Calculated properties

Formula; Case; Functional; Remark; Thermochemical threshold energy at 0 K [eV]
dissociative electron capture by gaseous AsCl₂(NiPr₂) to form the AsCl₂⁻ anion and neutral NiPr₂; -; B2GP-PLYP-D3(BJ)//ωB97X-D3(BJ); "not checked against measurements; a ground state's spin is unsure"; 0.90
gas-phase dissociative electron attachment e⁻ + PhCF3 → C7H5F2⁻ (SMILES F[C](F)c1ccccc1) + F; parent molecule: trifluoromethylbenzene; CCSD(T)//ωB97X-D3(BJ); not checked against measurements; 4.04
gas-phase dissociative ionization e⁻ + MnEt(CO)4 → MnEt(CO)3⁺ (rearranged) + CO + 2 e⁻; -; r²SCAN-D4//ωB97X-D3(BJ); "not checked against measurements; a ground state's spin is unsure"; 10.12
gas-phase dissociative electron attachment e⁻ + ZrH(iPr)3 → Zr(iPr)3⁻ (rearranged) + H; -; B2GP-PLYP-D3(BJ)//ωB97X-D3(BJ); not checked against measurements; 2.75
gas-phase dissociative electron attachment e⁻ + MnCp(CO)(CNMe) → MnCp(CO) + CNMe⁻ (as loosely held pieces); CNMe: methyl isocyanide; r²SCAN-D4//ωB97X-D3(BJ); "not checked against measurements; a ground state's spin is unsure"; 1.75
gas-phase dissociative ionization e⁻ + Fe(CO)4(NMe3) → Fe(CO)4 + NMe3⁺ + 2 e⁻; -; B2GP-PLYP-D3(BJ)//ωB97X-D3(BJ); "not checked against measurements; the double hybrid and the other functionals disagree; a ground state's spin is unsure; spin-contaminated"; 10.21
gas-phase ion-pair formation e⁻ + SbMe2Ph → SbMePh⁺ + CH3⁻ + e⁻; -; PBE0-D3(BJ)//ωB97X-D3(BJ); not checked against measurements; 9.50
the gas-phase dissociative ionization e⁻ + Sn(GeH3)Cl3 → Sn(GeH3)Cl2⁺ + Cl + 2 e⁻; -; CCSD(T)//ωB97X-D3(BJ); not checked against measurements; 11.24
gas-phase dissociative electron attachment e⁻ + NbF4(OtBu) → NbF4 + OtBu⁻; -; B2GP-PLYP-D3(BJ)//ωB97X-D3(BJ); not checked against measurements; 2.48
the gas-phase dissociative electron attachment e⁻ + MoCl2(NCMe)2 → MoCl(NCMe)2⁻ + Cl; NCMe: acetonitrile; B2GP-PLYP-D3(BJ)//ωB97X-D3(BJ); not checked against measurements; 1.38
gas-phase ion-pair formation e⁻ + W(C2Me2)(CO)5 → W(C2Me2)(CO)4⁻ + CO⁺ + e⁻; C2Me2: 2-butyne; B2GP-PLYP-D3(BJ)//ωB97X-D3(BJ); not checked against measurements; 14.08
the gas-phase dissociative electron attachment e⁻ + WCl5(OtBu) → WCl4(OtBu)⁻ + Cl; -; ωB97M-V//ωB97X-D3(BJ); "not checked against measurements; far from the other functionals"; -0.74
gas-phase dissociative ionization e⁻ + Se(NH2)(NHtBu) → Se(NH2)⁺ + NHtBu + 2 e⁻; -; r²SCAN-D4//ωB97X-D3(BJ); not checked against measurements; 10.58
the gas-phase dissociative ionization e⁻ + Ni(allyl)(hfac) → Ni(hfac)⁺ + allyl + 2 e⁻; hfac: hexafluoroacetylacetonato; ωB97M-V//ωB97X-D3(BJ); not checked against measurements; 10.77
gas-phase dissociative ionization e⁻ + Cu(acac)(PMe3) → Cu(acac)⁺ + PMe3 + 2 e⁻; acac: acetylacetonato; B2GP-PLYP-D3(BJ)//ωB97X-D3(BJ); "not checked against measurements; the double hybrid and the other functionals disagree"; 10.36
gas-phase dissociative electron attachment e⁻ + Se(NH2)(NHtBu) → Se(NH2)⁻ + NHtBu; -; ωB97M-V//ωB97X-D3(BJ); not checked against measurements; 0.84
gas-phase dissociative ionization e⁻ + MnCp(CO)(CNMe) → MnCp(CNMe)⁺ + CO + 2 e⁻; CNMe: methyl isocyanide; ωB97M-V//ωB97X-D3(BJ); "not checked against measurements; a ground state's spin is unsure"; 5.84
gas-phase ion-pair formation e⁻ + GaCl2(NMe2) → GaCl2⁻ + NMe2⁺ (rearranged) + e⁻; -; B2GP-PLYP-D3(BJ)//ωB97X-D3(BJ); not checked against measurements; 5.95
dissociative ionization of gaseous Ta(SiH₃)F₄ into Ta(SiH₃)F₃ + F⁺ + 2 e⁻ by electron impact; -; CCSD(T)//ωB97X-D3(BJ); not checked against measurements; 23.34
gas-phase dissociative electron attachment e⁻ + SbH2(OtBu) → SbH(OtBu)⁻ + H; -; CCSD(T)//ωB97X-D3(BJ); not checked against measurements; 1.43
gas-phase ion-pair formation e⁻ + YCl3(NMe3) → YCl2(NMe3)⁺ + Cl⁻ + e⁻; -; PBE0-D3(BJ)//ωB97X-D3(BJ); not checked against measurements; 7.49
the gas-phase dissociative ionization e⁻ + FeCpMe(CO)2 → FeCpMe(CO) + CO⁺ + 2 e⁻; -; ωB97M-V//ωB97X-D3(BJ); not checked against measurements; 15.31
gas-phase dissociative ionization e⁻ + P(SiMe3)Cl2 → PCl2⁺ + SiMe3 + 2 e⁻; -; ωB97M-V//ωB97X-D3(BJ); not checked against measurements; 11.48
gas-phase dissociative electron attachment e⁻ + Mn(OH)(acac) → Mn(acac) + OH⁻; acac: acetylacetonato; PBE0-D3(BJ)//ωB97X-D3(BJ); not checked against measurements; 2.65